First-principles data

| Compound | Symmetry | System | Functional | Remark | Result |
|---|---|---|---|---|---|
| Ti₂MoGe₂Si₄ (001) surface | C222 | 13.1-Å-thick slab | HSE06 | - | density of states within about 0.2 eV of the Fermi level 0.511 states/eV per atom |
| In5AlN4As2 | P3m1 | - | r²SCAN+SOC | - | density of states within about 0.4 eV of the Fermi level 0.136 states/eV per atom |
| Zn2SiO4-V | Imma | Cd substituting for Zn (site 2 of 3), 1 in 8 | rev-vdW-DF2 | doubtful: it includes the strain energy of another functional's geometry | substitution energy 1.04 eV |
| MgTi₄N₅ (001) surface | Immm | 22.4-Å-thick slab | PBEsol | - | density of states within about 0.2 eV of the Fermi level 0.375 states/eV per atom |
| SrCa3Mg4 | P4/mmm | - | MGGAC | - | density of states within about 0.4 eV of the Fermi level 0.745 states/eV per atom |
| CaY2Se4 | P2/m | - | r2SCAN | - | theoretical widest gap near the Fermi level 1.539 eV; theoretical gap between filled and empty levels 1.539 eV |
| CsBeF3 | P212121 | (001) surface, 12.9 Å film | HISS+SOC | - | theoretical band gap 9.13 eV |
| Hf2MnIr | P4/mmm | (110) surface, 9.0 Å film | PBEsol | doubtful | density of states within about 0.2 eV of the Fermi level 0.678 states/eV per atom |
| Zr₆AlGaSe₂ | Amm2 | - | r²SCAN+SOC | - | formation energy -0.80 eV/atom |
| Hf₂Ni₄ZnIn (101̄0) surface | P3̄m1 | 3.6-Å-thick slab | r2SCAN | - | work function 3.81 eV |
| MnAl₃ | - | (100) thin film, thickness: approx. 9 Å | HISS | doubtful | work function 3.89 eV |
| FePd₈CuNi | Cm | - | PET-OMat-S (machine-learned potential) | - | volume 14.4 Å³/atom |
| Pb3Sn2S2Te3 | Cm | (010) surface, 4.4 Å film | PBEsol | - | surface energy 0.25 J/m2 |
| Sn₅Se₄ | P2₁/c | neutral native selenium interstitial, 36-atom supercell, Sn-rich conditions | TM | doubtful: it includes the strain energy of another functional's geometry | formation energy 1.34 eV |
| NaGeP | P63mc | - | LDA | - | theoretical band gap 0.48 eV |
| GeSiO4 | Pc | - | SevenNet-0 (machine-learned potential) | - | formation energy -2.25 eV/atom |